{"compound": "wurtzite GaN", "space_group": "P63mc", "system": "interstitial N, charge +3", "method": "DFT (r2SCAN)", "net atomic charge from Bader analysis for one N atom 0.0 Å from the center of the defect [e]": -0.08, "net atomic charge from Bader analysis for one N atom 1.1 Å from the center of the defect [e]": -0.25, "net atomic charge from Bader analysis for one Ga atom 2.3 Å from the center of the defect [e]": 1.61, "avg. Bader charge (2 Ga sites, 2.5 Å from defect center) [e]": 1.55, "avg. Bader charge (4 N sites, 2.7 Å from defect center) [e]": -1.56, "avg. Bader charge (2 Ga sites, 3.0 Å from defect center) [e]": 1.64}
{"compound": "aluminum nitride (AlN)", "system": "C interstitial (Cᵢ), in the q = -2 charge state", "method": "DFT (r2SCAN)", "net atomic charge from Bader analysis for one N atom 1.5 Å from the center of the defect [e]": -1.91, "net atomic charge from Bader analysis for one Al atom 1.8 Å from the center of the defect [e]": 2.35, "avg. Bader charge (2 Al sites, 1.9 Å from defect center) [e]": 2.41, "net atomic charge from Bader analysis for one Al atom 2.0 Å from the center of the defect [e]": 2.41, "net atomic charge from Bader analysis for one N atom 2.6 Å from the center of the defect [e]": -2.38, "avg. Bader charge (2 N sites, 2.8 Å from defect center) [e]": -2.40}
{"compound": "bare Si(100), with buckled dimers (p(2×2))", "system": "N atom (in C8H24N4Ta; bonded to 2 C and Ta; one of 3 alike) of reacted Ta(NMe2)5 (split into C6H18N3Ta (on Si) and 2 × C2H6N (on Si)), coverage 0.85 per nm²", "method": "r2SCAN on r2SCAN+rVV10 geometries", "remark": "other products may be lower", "Bader atomic charge q(N) in the electronic ground state [e]": -1.27, "final-state partial charge on N from Bader analysis, including the charge of the core hole [e]": -1.20, "gain in QTAIM electron population of the adsorbate due to the core hole (exaggerates the charge transfer)": 0.36, "initial-state N 1s CLS range over like atoms (max − min) [eV]": 0.31}
{"compound": "TiN(100) (clean surface)", "system": "surface N atom (bonded to 5 Ti, and to Si of the adsorbate; 0.3 Å above the adsorbate-free surface's top heavy atom) beside intact adsorbed SiCl4, adsorbed at an areal density of 0.86/nm²", "method": "r2SCAN on r2SCAN+rVV10 geometries", "remark": "at best metastable, as a reacted form is lower", "Bader atomic charge q(N) in the electronic ground state [e]": -2.06, "final-state partial charge on N from Bader analysis, including the charge of the core hole [e]": -1.63}
{"compound": "uncovered (0001) face of ruthenium", "system": "N atom (bonded to H and 2 C, and to Ru of the surface) of intact adsorbed HNMe2, adsorbed at an areal density of 0.99/nm²", "method": "r2SCAN on r2SCAN+rVV10 geometries", "Bader atomic charge q(N) in the electronic ground state [e]": -1.12, "final-state partial charge on N from Bader analysis, including the charge of the core hole [e]": -1.21, "gain in QTAIM electron population of the adsorbate due to the core hole (exaggerates the charge transfer)": 0.46}
{"compound": "dried amorphous SiO2, with strained, exposed Si and 1.4 free OH per nm²", "system": "N atom (bonded to 2 C and Hf) of intact adsorbed HfCp(NMe2)3, coverage 0.69 per nm²", "method": "r2SCAN on r2SCAN+rVV10 geometries", "remark": "one small patch, and a learned potential made the glass; the surface is metastable, as it has a lower form; partly dissociated, with a bond stretched by over 18%", "Bader atomic charge q(N) in the electronic ground state [e]": -1.24, "final-state partial charge on N from Bader analysis, including the charge of the core hole [e]": -1.19, "gain in QTAIM electron population of the adsorbate due to the core hole (exaggerates the charge transfer)": 0.14}
{"compound": "MgO(100) (clean surface)", "system": "N atom (bonded to 2 C and Ti, and to Mg of the surface; N-C 1.46 Å, N-Ti 1.96 Å, N-surface Mg 2.36 Å) of intact adsorbed Ti(NMe2)4, adsorbed at an areal density of 0.71/nm²", "method": "r2SCAN on r2SCAN+rVV10 geometries", "Bader atomic charge q(N) in the electronic ground state [e]": -1.27, "final-state partial charge on N from Bader analysis, including the charge of the core hole [e]": -1.20, "gain in QTAIM electron population of the adsorbate due to the core hole (exaggerates the charge transfer)": 0.15}
{"compound": "β-Si3N4(0001) with 6.0 NH2 and 6.0 NH per nm²", "system": "surface N atom (bonded to 2 H and Si, and to Ru of the adsorbate; donating an H bond to N; 0.1 Å above the adsorbate-free surface's top heavy atom) beside the adsorbed product of the step Ru(chd)(CO)3 → Ru(chd)(CO)2* + CO (chd = 1,3-cyclohexadiene), coverage 0.67 per nm²", "method": "r2SCAN on r2SCAN+rVV10 geometries", "remark": "the product may have lower forms", "Bader atomic charge q(N) in the electronic ground state [e]": -1.54, "final-state partial charge on N from Bader analysis, including the charge of the core hole [e]": -1.43}
{"compound": "alpha-aluminum oxide", "system": "N–vacancy complex (NO–VO), charge -1, atom: N with 4 Al at 1.82 to 1.88 Å, part of the defect", "method": "DFT (r2SCAN)", "ground-state q_Bader(N) [e]": -2.37}
{"compound": "O-covered Ir(111) (0.25 ML, fcc sites, 2×2)", "system": "N atom (in C6H19N3Si; bonded to 2 C and Si, and to Ir of the surface) of reacted SiH(NMe2)3 (rearranged), adsorbed at an areal density of 0.98/nm²", "method": "r2SCAN on r2SCAN+rVV10 geometries", "remark": "other products may be lower", "Bader atomic charge q(N) in the electronic ground state [e]": -1.40, "final-state partial charge on N from Bader analysis, including the charge of the core hole [e]": -1.29, "gain in QTAIM electron population of the adsorbate due to the core hole (exaggerates the charge transfer)": 0.47}
{"compound": "Hf", "space_group": "P63/mmc", "system": "interstitial N, most stable site, N next to 6 Hf", "method": "DFT (r2SCAN)", "N Bader charge [e]": -1.93, "volume of the N atom's Bader basin [Å3]": 11.1}
{"compound": "sinoite (disilicon dinitride oxide)", "system": "N-on-O antisite defect (NO), in the q = -1 charge state", "method": "DFT (r2SCAN)", "avg. Bader charge (2 N sites, 3.5 Å from defect center) [e]": -2.31, "net atomic charge from Bader analysis for one O atom 3.6 Å from the center of the defect [e]": -1.64, "net atomic charge from Bader analysis for one Si atom 3.6 Å from the center of the defect [e]": 3.12}
{"compound": "θ-TaN(0001), with a full layer of NH in the places of the next N", "system": "surface N atom (bonded to 3 Ta, and to Hf of the adsorbate; level with the adsorbate-free surface's top heavy atom) beside the adsorbed product of the step N-H* + HfCl4 → N-HfCl3* + HCl, adsorbed at an areal density of 1.12/nm²", "method": "r2SCAN on r2SCAN+rVV10 geometries", "remark": "an idealized termination; the product may have lower forms", "Bader atomic charge q(N) in the electronic ground state [e]": -1.51, "final-state partial charge on N from Bader analysis, including the charge of the core hole [e]": -1.31}
{"compound": "uncovered (110) face of molybdenum", "system": "N atom (bonded to 2 H and C, and to Mo of the surface) of intact adsorbed BuNH2, adsorbed at an areal density of 0.89/nm²", "method": "r2SCAN on r2SCAN+rVV10 geometries", "Bader atomic charge q(N) in the electronic ground state [e]": -1.25, "final-state partial charge on N from Bader analysis, including the charge of the core hole [e]": -1.34, "gain in QTAIM electron population of the adsorbate due to the core hole (exaggerates the charge transfer)": 0.47}
{"compound": "gallium(III) arsenide (GaAs)", "system": "N–Si complex (NAs–SiAs), charge -1, atom: N with 4 Ga at 2.05 to 2.10 Å, part of the defect", "method": "DFT (r2SCAN)", "ground-state q_Bader(N) [e]": -1.35}
{"compound": "amorphous ZrO2 between TiN(001) electrodes with 5.2 more O per nm²", "system": "N atom (bonded to 6 Ti at 2.10 to 2.12 Å; 4.3 Å into the electrode from the electrode's outer plane) in a stack", "method": "DFT (r2SCAN)", "remark": "one small model of the interface", "net atomic charge of N from Bader analysis of the ground state [e]": -1.85}
{"compound": "bare RuAl(110)", "system": "N atom (in C2CoNO3; bonded to O and Co, and to Ru of the surface) of reacted Co(CO)3(NO) (split into C2CoNO3 (on Al and Ru) and CO (on Ru)), coverage 1.00 per nm²", "method": "r2SCAN on r2SCAN+rVV10 geometries", "remark": "other products may be lower", "Bader atomic charge q(N) in the electronic ground state [e]": 0.01, "final-state partial charge on N from Bader analysis, including the charge of the core hole [e]": -0.41, "gain in QTAIM electron population of the adsorbate due to the core hole (exaggerates the charge transfer)": 1.04}
{"compound": "zinc-blende boron nitride", "system": "N interstitial (Nᵢ), charge -1, atom: N with 1 N at 1.31 Å and 2 B at 1.39 Å, part of the defect", "method": "DFT (r2SCAN)", "ground-state q_Bader(N) [e]": -1.53, "change in N Bader charge relative to the perfect crystal [e]": 0.66}
{"compound": "NiAl(110) (clean surface)", "system": "N atom (bonded to 2 C and Zr, and to Al of the surface; one of 2 alike) of intact adsorbed Zr(NMe2)4, adsorbed at an areal density of 1.08/nm²", "method": "r2SCAN on r2SCAN+rVV10 geometries", "Bader atomic charge q(N) in the electronic ground state [e]": -1.47, "final-state partial charge on N from Bader analysis, including the charge of the core hole [e]": -1.30, "gain in QTAIM electron population of the adsorbate due to the core hole (exaggerates the charge transfer)": 0.48}
{"compound": "amorphous HfO2 and amorphous SiO2 between TiN(001) electrodes with 1.7 more O per nm²", "system": "N atom (bonded to 5 Ti at 2.08 to 2.14 Å; in the electrode's outer plane against the amorphous SiO2) in a stack", "method": "DFT (r2SCAN)", "remark": "one small model of the interface", "net atomic charge of N from Bader analysis of the ground state [e]": -1.70}
{"compound": "bare a-InGaZnO₄", "system": "N atom (bonded to 2 C and Sn, and to In of the surface) of intact adsorbed Sn(NMe2)4, adsorbed at an areal density of 0.86/nm²", "method": "r2SCAN on r2SCAN+rVV10 geometries", "remark": "one small patch, and a learned potential made the glass", "Bader atomic charge q(N) in the electronic ground state [e]": -1.22, "final-state partial charge on N from Bader analysis, including the charge of the core hole [e]": -1.19, "gain in QTAIM electron population of the adsorbate due to the core hole (exaggerates the charge transfer)": 0.28}
{"compound": "hydroxylated (-111) surface of monoclinic HfO₂ with 2.3 terminal and 2.3 bridging OH groups per nm²", "system": "N atom (bonded to H and 2 C, and to Hf of the surface; donating an H bond to O) of intact adsorbed HNMe2, adsorbed at an areal density of 0.76/nm²", "method": "r2SCAN on r2SCAN+rVV10 geometries", "Bader atomic charge q(N) in the electronic ground state [e]": -1.24, "final-state partial charge on N from Bader analysis, including the charge of the core hole [e]": -1.21, "gain in QTAIM electron population of the adsorbate due to the core hole (exaggerates the charge transfer)": 0.18}